Computed values

r2SCAN+rVV10 predicts that one HCl molecule in porous OSG (SiCOH) network of composition Si27C18O45H54 with three Si atoms for every two methyl groups (at one cell's bottleneck, centred 2.37 Å from the nearest atom of the undisturbed glass, closest contact H to H 2.27 Å) (remark: not checked against measurements; the glass is a bond-switching model; a lower path may be missing) has an E_a for permeation (highest transition state on the easiest route through the glass vs. the free gas) of -0.25 eV, a diffusion activation energy E_D (maximum along the most favourable pathway through the glass, measured from the most stable site) of 0.18 eV and a ZPE correction to the activation energy of permeation of 0.02 eV.
r2SCAN on r2SCAN+rVV10 geometries predicts that one CO2 molecule in a-SiBCN containing 8 at.% H (Si28B24N54C8H10 cell) (at one cell's bottleneck, in a ring of 5 Si, 4 B, 1 C and 8 N atoms, centred 1.32 Å from the nearest atom of the undisturbed glass, closest contact O to H 2.04 Å) (remark: not checked against measurements; the glass is a bond-switching model; for the intact gas, which may also react with the glass) has an E_a for permeation (highest transition state on the easiest route through the glass vs. the free gas) of 1.10 eV and a diffusion activation energy E_D (maximum along the most favourable pathway through the glass, measured from the most stable site) of 1.30 eV.
rev-vdW-DF2 on r2SCAN+rVV10 geometries predicts that one Ar atom in hydrogenated amorphous silicon carbonitride (a-SiCN:H, 21 at.% H, Si46N32C26H28 cell) (at one cell's bottleneck, in a ring of 6 Si, 3 C and 3 N atoms, centred 0.64 Å from the nearest atom of the undisturbed glass, closest contact Ar to H 2.30 Å) (remark: not checked against measurements; the glass is a bond-switching model; bonds of the glass change) has an E_a for permeation (highest transition state on the easiest route through the glass vs. the free gas) of 4.39 eV and a diffusion activation energy E_D (maximum along the most favourable pathway through the glass, measured from the most stable site) of 4.63 eV.
rev-vdW-DF2 on r2SCAN+rVV10 geometries predicts that one Cl2 molecule in amorphous phase of SiO2 (at one cell's bottleneck, in a ring of 9 Si and 9 O atoms, centred 2.17 Å from the nearest atom of the undisturbed glass, closest contact Cl to O 2.71 Å) (remark: not checked against measurements; a learned potential made the glass) has an E_a for permeation (highest transition state on the easiest route through the glass vs. the free gas) of 1.37 eV and a diffusion activation energy E_D (maximum along the most favourable pathway through the glass, measured from the most stable site) of 1.97 eV.
PBE0-D3(BJ) on r2SCAN+rVV10 geometries gives one Ar atom in borophosphosilicate glass with three B and two P to 14 Si (modelled as Si28B6P4O75) (at one cell's bottleneck, in a ring of 7 Si, 1 B and 8 O atoms, centred 1.64 Å from the nearest atom of the undisturbed glass, closest contact Ar to B 2.52 Å) (remark: not checked against measurements; the glass is a bond-switching model) an E_a for permeation (highest transition state on the easiest route through the glass vs. the free gas) of 1.75 eV and a diffusion activation energy E_D (maximum along the most favourable pathway through the glass, measured from the most stable site) of 1.96 eV.
r2SCAN on r2SCAN+rVV10 geometries predicts that one N2 molecule in amorphous Si36O75H6 cell representing SiO2 with one OH per six silicon atoms (remark: not checked against measurements; the glass is a bond-switching model; in some cells the top is approximate, as no saddle converged, or the barrier is only a lower bound for its path) has a median E_a for permeation (highest transition state on the easiest route through the glass vs. the free gas, n = 5 cells) of 1.03 eV and a migration barrier from the lowest-energy site to the highest saddle point on the most favorable path through the glass, median across 5 simulation cells of 1.06 eV.
rev-vdW-DF2 on r2SCAN+rVV10 geometries gives one Ne atom in amorphous sp²-bonded BN (at one cell's bottleneck, in a ring of 9 B and 9 N atoms, centred 2.17 Å from the nearest atom of the undisturbed glass, closest contact Ne to N 2.36 Å) (remark: not checked against measurements; the glass is a bond-switching model) an E_a for permeation (highest transition state on the easiest route through the glass vs. the free gas) of 0.59 eV.
rev-vdW-DF2 on r2SCAN+rVV10 geometries gives one CO molecule in a-SiOCN containing 11 at.% H (Si40O40N18C10H14 cell) (at one cell's bottleneck, in a ring of 9 Si, 3 C, 3 N and 3 O atoms, centred 2.23 Å from the nearest atom of the undisturbed glass, closest contact O to H 2.38 Å) (remark: not checked against measurements; the glass is a bond-switching model; for the intact gas, which may also react with the glass; the barrier is only a lower bound for its path) an E_a for permeation (highest transition state on the easiest route through the glass vs. the free gas) of 0.85 eV and a diffusion activation energy E_D (maximum along the most favourable pathway through the glass, measured from the most stable site) of 1.19 eV.
rev-vdW-DF2 on r2SCAN+rVV10 geometries predicts that one Kr atom in a-C:H with a hydrogen content of 36 at.% (simulation cell C96H54) (at one cell's bottleneck, in a ring of 21 C atoms, centred 1.72 Å from the nearest atom of the undisturbed glass, closest contact Kr to H 2.11 Å) (remark: not checked against measurements; the glass is a bond-switching model) has an E_a for permeation (highest transition state on the easiest route through the glass vs. the free gas) of 2.93 eV and a diffusion activation energy E_D (maximum along the most favourable pathway through the glass, measured from the most stable site) of 2.29 eV.
r2SCAN on r2SCAN+rVV10 geometries gives one triplet O2 molecule in hydrogen-free a-SiOC containing 9 at.% carbon (Si42C10O64 cell) (at one cell's bottleneck, in a ring of 9 Si and 9 O atoms, centred 2.45 Å from the nearest atom of the undisturbed glass, closest contact O to O 2.53 Å) (remark: not checked against measurements; the glass is a bond-switching model; the search can miss sites where the gas takes an electron or reacts) an E_a for permeation (highest transition state on the easiest route through the glass vs. the free gas) of 0.31 eV and a diffusion activation energy E_D (maximum along the most favourable pathway through the glass, measured from the most stable site) of 0.41 eV.
PBE0-D3(BJ) on r2SCAN+rVV10 geometries predicts that one Ar atom in fluorinated silica glass (SiOF) at 7 at.% F (simulated as Si36F8O68) (at one cell's bottleneck, in a ring of 7 Si and 7 O atoms, centred 2.01 Å from the nearest atom of the undisturbed glass, closest contact Ar to O 2.72 Å) (remark: not checked against measurements; the glass is a bond-switching model) has an E_a for permeation (highest transition state on the easiest route through the glass vs. the free gas) of 0.91 eV and a diffusion activation energy E_D (maximum along the most favourable pathway through the glass, measured from the most stable site) of 1.15 eV.
rev-vdW-DF2 on r2SCAN+rVV10 geometries gives one Ne atom in amorphous phase of HfSiO4 (at one cell's bottleneck, in a ring of 4 Hf, 2 Si and 6 O atoms, centred 1.99 Å from the nearest atom of the undisturbed glass, closest contact Ne to O 2.41 Å) (remark: not checked against measurements; a learned potential made the glass) an E_a for permeation (highest transition state on the easiest route through the glass vs. the free gas) of 0.59 eV and a diffusion activation energy E_D (maximum along the most favourable pathway through the glass, measured from the most stable site) of 0.71 eV.
PBE0-D3(BJ) on r2SCAN+rVV10 geometries gives one He atom in amorphous phase of AlN (at one cell's bottleneck, in a ring of 4 Al and 4 N atoms, centred 1.82 Å from the nearest atom of the undisturbed glass, closest contact He to Al 1.96 Å) (remark: not checked against measurements; a learned potential made the glass) an E_a for permeation (highest transition state on the easiest route through the glass vs. the free gas) of 2.34 eV and a diffusion activation energy E_D (maximum along the most favourable pathway through the glass, measured from the most stable site) of 1.75 eV.
r2SCAN+rVV10 gives one HCl molecule in amorphous Si4O5N2 (at one cell's bottleneck, in a ring of 7 Si, 1 N and 6 O atoms, centred 2.02 Å from the nearest atom of the undisturbed glass, closest contact H to O 2.05 Å) (remark: not checked against measurements; a learned potential made the glass; for the intact gas, which may also react with the glass) an E_a for permeation (highest transition state on the easiest route through the glass vs. the free gas) of 2.83 eV, a diffusion activation energy E_D (maximum along the most favourable pathway through the glass, measured from the most stable site) of 3.32 eV and a ZPE correction to the activation energy of permeation of 0.10 eV.
r2SCAN+rVV10 predicts that one NH3 molecule in Si22C22O33H66 model of organosilicate glass (SiCOH) with a methyl-to-silicon ratio of 1 (at one cell's bottleneck, centred 1.51 Å from the nearest atom of the undisturbed glass, closest contact H to H 2.10 Å) (remark: not checked against measurements; the glass is a bond-switching model; one of the path's saddles is unconfirmed, so the barrier may be too low) has an E_a for permeation (highest transition state on the easiest route through the glass vs. the free gas) of -0.03 eV, a diffusion activation energy E_D (maximum along the most favourable pathway through the glass, measured from the most stable site) of 0.34 eV and a ZPE correction to the activation energy of permeation of 0.05 eV.
rev-vdW-DF2 on r2SCAN+rVV10 geometries predicts that one triplet O2 molecule in hydrogenated amorphous silicon carbonitride (a-SiCN:H, 39 at.% H, Si36N22C28H54 cell) (at one cell's bottleneck, in a ring of 13 Si, 10 C and 3 N atoms, centred 1.84 Å from the nearest atom of the undisturbed glass, closest contact O to H 2.18 Å) (remark: not checked against measurements; the glass is a bond-switching model; the search can miss sites where the gas takes an electron or reacts) has an E_a for permeation (highest transition state on the easiest route through the glass vs. the free gas) of 0.35 eV and a diffusion activation energy E_D (maximum along the most favourable pathway through the glass, measured from the most stable site) of 0.61 eV.
PBE0-D3(BJ) on r2SCAN+rVV10 geometries predicts that one He atom in amorphous phase of TiO2 (at one cell's bottleneck, in a ring of 4 Ti and 4 O atoms, centred 1.87 Å from the nearest atom of the undisturbed glass, closest contact He to O 2.00 Å) (remark: not checked against measurements; a learned potential made the glass) has an E_a for permeation (highest transition state on the easiest route through the glass vs. the free gas) of 1.30 eV and a diffusion activation energy E_D (maximum along the most favourable pathway through the glass, measured from the most stable site) of 1.16 eV.
rev-vdW-DF2 on r2SCAN+rVV10 geometries predicts that one N2 molecule in hydrogenated amorphous silicon carbide (SiC:H) with 42% H (modelled as Si40C44H60) (at one cell's bottleneck, in a ring of 9 Si and 9 C atoms, centred 1.51 Å from the nearest atom of the undisturbed glass, closest contact N to H 1.86 Å) (remark: not checked against measurements; the glass is a bond-switching model; the top is approximate, as no saddle converged) has an E_a for permeation (highest transition state on the easiest route through the glass vs. the free gas) of 1.99 eV and a diffusion activation energy E_D (maximum along the most favourable pathway through the glass, measured from the most stable site) of 2.32 eV.
PBE0-D3(BJ) on r2SCAN+rVV10 geometries gives one HCl molecule in organosilicate glass (SiCOH) with CH2 as a quarter of its bridges (modelled as Si32C16O48H32) (at one cell's bottleneck, centred 2.03 Å from the nearest atom of the undisturbed glass, closest contact H to O 1.89 Å) (remark: not checked against measurements; the glass is a bond-switching model; what the saddle joins is unconfirmed; the barrier is only a lower bound for its path) an E_a for permeation (highest transition state on the easiest route through the glass vs. the free gas) of 0.27 eV and a diffusion activation energy E_D (maximum along the most favourable pathway through the glass, measured from the most stable site) of 0.77 eV.
rev-vdW-DF2 on r2SCAN+rVV10 geometries gives one H2O molecule in amorphous Si2N2O (at one cell's bottleneck, in a ring of 7 Si, 5 N and 2 O atoms, centred 1.89 Å from the nearest atom of the undisturbed glass, closest contact H to O 1.29 Å) (remark: not checked against measurements; a learned potential made the glass; for the intact gas, which may also react with the glass) an E_a for permeation (highest transition state on the easiest route through the glass vs. the free gas) of 2.76 eV and a diffusion activation energy E_D (maximum along the most favourable pathway through the glass, measured from the most stable site) of 3.39 eV.
r2SCAN+rVV10 gives one NH3 molecule in hydrogenated amorphous silicon (a-Si:H) containing 10% hydrogen (H12Si108 supercell) (remark: not checked against measurements; a learned potential made the glass; for the intact gas, which may also react with the glass; in some cells the gas only turns or shifts at the saddle, or the barrier is only a lower bound for its path, or a lower path may be missing, or the top is approximate, as no saddle converged, or what the saddle joins is unconfirmed, or another electronic state may be lower) a median E_a for permeation (highest transition state on the easiest route through the glass vs. the free gas, n = 5 cells) of 2.62 eV and a ZPE-corrected permeation barrier (highest point on the lowest-barrier path through the glass, relative to the free gas, median of 5 cells) of 2.71 eV.
r2SCAN on r2SCAN+rVV10 geometries predicts that one Ne atom in OSG (SiCOH) with one methyl group per three Si atoms (modeled as Si30C10O55H30) (remark: not checked against measurements; the glass is a bond-switching model) has a median E_a for permeation (highest transition state on the easiest route through the glass vs. the free gas, n = 5 cells) of 0.19 eV and a migration barrier from the lowest-energy site to the highest saddle point on the most favorable path through the glass, median across 5 simulation cells of 0.25 eV.
rev-vdW-DF2 on r2SCAN+rVV10 geometries gives one H2O molecule in amorphous phase of Al2SiO5 (at one cell's bottleneck, centred 1.8 Å from the nearest atom of the undisturbed glass, closest contact H to O 1.56 Å) (remark: not checked against measurements; a learned potential made the glass; bonds of the glass change; for the intact gas, which may also react with the glass) an E_a for permeation (highest transition state on the easiest route through the glass vs. the free gas) of 0.95 eV and a diffusion activation energy E_D (maximum along the most favourable pathway through the glass, measured from the most stable site) of 2.56 eV.
r2SCAN+rVV10 predicts that one CO2 molecule in phosphosilicate glass with one P to eight Si (modelled as Si32P4O74) (at one cell's bottleneck, in a ring of 7 Si, 1 P and 8 O atoms, centred 2.04 Å from the nearest atom of the undisturbed glass, closest contact C to O 2.48 Å) (remark: not checked against measurements; the glass is a bond-switching model) has an E_a for permeation (highest transition state on the easiest route through the glass vs. the free gas) of 0.96 eV, a diffusion activation energy E_D (maximum along the most favourable pathway through the glass, measured from the most stable site) of 1.41 eV and a ZPE correction to the activation energy of permeation of 0.05 eV.